Computed values

wurtz-stannite Li$_2$CdGeS$_4$; r²SCAN; mass density 3.19 g/cm3; formation energy ΔE$_{cp}$ relative to the most competing phases -10 meV atom⁻¹; E$_{coh}$ 3.48 eV atom⁻¹
ZrGa$_3$ (Pm$\bar{3}$m); r2SCAN+rVV10; mass density 7.37 g/cm3; E$_{coh}$ 4.27 eV atom⁻¹; DOS at the Fermi level 0.392 per eV per atom
Ag$_8$Cu$_8$Hg$_7$MnGe$_8$S$_{32}$ (I$\bar{4}$); r2SCANh; mass density 5.41 g/cm3; formation energy ΔE$_{cp}$ relative to the most competing phases 10 meV atom⁻¹
pyroxene CaZnGe$_2$O$_6$; r²SCAN; mass density 4.82 g/cm3; formation energy ΔE$_{cp}$ relative to the most competing phases 10 meV atom⁻¹; E$_{coh}$ 4.99 eV atom⁻¹
MoAlB MAB phase; r²SCAN; mass density 6.41 g/cm3; formation energy ΔE$_{cp}$ relative to the most competing phases -44 meV atom⁻¹; E$_{coh}$ 5.62 eV atom⁻¹; DOS at the Fermi level 0.22 per eV per atom [expt.: density 6.373 g/cm³]
Mn$_4$FeGa (C2/m); r²SCAN; mass density 7.16 g/cm3; formation energy ΔE$_{cp}$ relative to the most competing phases 1 meV atom⁻¹; E$_{coh}$ 3.51 eV atom⁻¹; DOS at the Fermi level 0.40 per eV per atom
AlSb (F$\bar{4}$3m); r²SCAN; mass density 4.19 g/cm3; formation energy ΔE$_{cp}$ relative to the most competing phases -270 meV atom⁻¹; E$_{coh}$ 3.34 eV atom⁻¹ [expt.: density 4218 kg/m³, or 4.218 g/cm³ (298 K), cohesive energy 3.6 eV per atom]
Be$_2$SnGeAs$_4$ (I$\bar{4}$); r²SCAN; mass density 5.03 g/cm3; formation energy ΔE$_{cp}$ relative to the most competing phases 11 meV atom⁻¹; E$_{coh}$ 3.51 eV atom⁻¹
TmBi$_2$O$_4$I (P4/mmm); r2SCAN+D4; mass density 8.99 g/cm3; formation energy ΔE$_{cp}$ relative to the most competing phases -46 meV atom⁻¹
Ni$_3$Cu (I4/mmm); r²SCAN; mass density 9.29 g/cm3; formation energy ΔE$_{cp}$ relative to the most competing phases 41 meV atom⁻¹; E$_{coh}$ 4.42 eV atom⁻¹; DOS at the Fermi level 0.84 per eV per atom
LiCu2PSe4 (Pmn21); r2SCAN+rVV10; mass density 4.77 g/cm3; formation energy ΔE$_{cp}$ relative to the most competing phases 15 meV atom⁻¹; E$_{coh}$ 3.46 eV atom⁻¹
TiTa$_3$Nb$_6$ (P2$_1$/m); r²SCAN; mass density 10.63 g/cm3; formation energy ΔE$_{cp}$ relative to the most competing phases 24 meV atom⁻¹; E$_{coh}$ 6.69 eV atom⁻¹; DOS at the Fermi level 1.36 per eV per atom
NaV$_6$Se$_8$ (R$\bar{3}$); r2SCAN+rVV10; mass density 5.20 g/cm3; formation energy ΔE$_{cp}$ relative to the most competing phases 132 meV atom⁻¹; E$_{coh}$ 4.44 eV atom⁻¹; DOS at the Fermi level 0.58 per eV per atom
La$_3$Nb$_8$O$_{24}$ (C2/m); r²SCAN; mass density 5.22 g/cm3; formation energy ΔE$_{cp}$ relative to the most competing phases 12 meV atom⁻¹; E$_{coh}$ 6.90 eV atom⁻¹; DOS at the Fermi level 0.08 per eV per atom
PbNiO3 (R3c); r²SCAN; mass density 8.92 g/cm3; formation energy ΔE$_{cp}$ relative to the most competing phases 11 meV atom⁻¹; E$_{coh}$ 4.28 eV atom⁻¹; DOS at the Fermi level 0.08 per eV per atom
HfNbB$_2$ (Amm2); r²SCAN; mass density 10.03 g/cm3; formation energy ΔE$_{cp}$ relative to the most competing phases 8 meV atom⁻¹; E$_{coh}$ 7.12 eV atom⁻¹; DOS at the Fermi level 0.33 per eV per atom